DFT results

| Compound | Symmetry | Case | Functional | Volume [A^3/atom] |
|---|---|---|---|---|
| CaZr2TeO8 | #65 | +1.5% biaxial strain in the (001) plane | SevenNet-l3i5+D3(BJ) (machine-learned potential) | 13 |
| Hf3NbAl2C2 | P3m1 | - | optB88-vdW | 16 |
| FrK3Cl4 | Cmmm | - | DFT (r2SCAN) | 35 |
| IrPt3Rh4 | #166 | at 1.5 GPa | hybrid DFT (HSE06) | 14 |
| Mg3Hg3Se2S4 | #8 | - | DFT-PBEsol | 25 |
| CaSiO2S | #99 | - | LAK | 14 |
| GaInNAs | #31 | - | r²SCAN+rVV10 | 19 |
| Sc8Zr2ZnHg | #139 | - | DFT (r2SCAN) | 23 |